Simulation summary

Crystal & System & Method & Remark & Quadrupole coupling C_Q of ¹⁷O [MHz] \\
\hline
a-InGaZnO₄ at a low density of 5.24 g/cm³ & O atom (bonded to 1 In and 2 Ga; 3.83 Å from the defect) at interstitial H (charge -1; as H on metal; nearest metals In at 1.8 Å, In at 2.9 Å, Zn at 3.3 Å, In at 3.4 Å and Zn at 3.5 Å) & HSE06 on r2SCAN geometries & such values missed their lab check; a learned potential made the glass; usually not the lowest form at this charge & 4.93 \\